zirconium grain-boundary diffusion along the CSL Σ5 (310)[001] symmetric tilt boundary in face-centred cubic copper / GGA-PBEsol (remark: the same calculation in r2SCAN missed its lab check; may depend on the cell's width) / activation energy including any defect formation (along [001]) 2.26 eV / activation energy in the easiest direction minus the bulk's 0.59 eV / activation energy in the easiest direction minus the bulk's, plus the segregation energy -1.10 eV
Pd diffusion in bulk Rh / GGA-PBEsol (remark: the same calculation in r2SCAN missed its lab check) / activation energy including any defect formation 3.94 eV
Cl diffusion in bulk hcp Ru / RPBE (remark: the same calculation in r2SCAN missed its lab check) / activation energy including any defect formation 3.82 eV
interface diffusion of B along the Rh(111)‖3C-SiC(111) coincidence interface (Si-terminated 3C-SiC), 4:3 lattice match, 30° rotation, strains of 0.7% and 0.7% in SiC / GGA-PBEsol (remark: the same calculation in r2SCAN missed its lab check; an idealized interface) / activation energy including any defect formation (along [-101]) 1.63 eV / activation energy including any defect formation (along [1-21]) 1.63 eV / activation energy in the easiest direction minus the bulk's -0.68 eV / activation energy in the easiest direction minus the bulk's, plus the segregation energy -0.95 eV
Ru diffusion along the Σ3(111)[1-10] symmetric tilt GB in fcc Ir / RPBE (remark: the same calculation in r2SCAN missed its lab check) / activation energy including any defect formation (along [1-10]) 3.54 eV / activation energy including any defect formation (along [11-2]) 3.54 eV
in-plane Nb diffusion at the Ir(111)/TiN(111) coincidence interface (Ti-terminated TiN), 16:13 lattice match, 13.9° rotation, strains of 0.8% and 0.8% in TiN / RPBE (remark: the same calculation in r2SCAN missed its lab check; an idealized interface; metastable, as the host can rebuild around the defect) / activation energy including any defect formation (along [-101]) 3.59 eV / activation energy including any defect formation (along [1-21]) 3.59 eV / activation energy in the easiest direction minus the bulk's -0.51 eV / activation energy in the easiest direction minus the bulk's, plus the segregation energy -0.35 eV
C diffusion along the coincidence interface of Rh(111) with TiN(001), 16:11 lattice match, 4.3° rotation, strains of 2.4% and -0.8% in TiN / GGA-PBEsol (remark: the same calculation in r2SCAN missed its lab check; an idealized interface) / activation energy including any defect formation (along [-101]) 1.59 eV / activation energy including any defect formation (along [1-21]) 1.59 eV / activation energy in the easiest direction minus the bulk's -0.23 eV / activation energy in the easiest direction minus the bulk's, plus the segregation energy -1.08 eV
copper diffusion along the CSL heterointerface of Ru(0001) and Ti-terminated TiN(111), 16:13 lattice match, 13.9° rotation, strains of 0.3% and 0.3% in TiN / GGA-PBEsol (remark: the same calculation in r2SCAN missed its lab check; an idealized interface) / activation energy including any defect formation (along [2-1-10]) 4.13 eV / activation energy including any defect formation (along [01-10]) 4.13 eV / activation energy in the easiest direction minus the bulk's -0.89 eV / activation energy in the easiest direction minus the bulk's, plus the segregation energy -1.55 eV
C diffusion along the Σ19 (116)[1-10] symmetric tilt grain boundary in bcc Mo / r²SCAN (remark: this method missed its lab check) / activation energy including any defect formation (along [1-10]) 1.04 eV / activation energy including any defect formation (along [33-1]) 3.42 eV / activation energy in the easiest direction minus the bulk's -0.28 eV / activation energy in the easiest direction minus the bulk's, plus the segregation energy -2.78 eV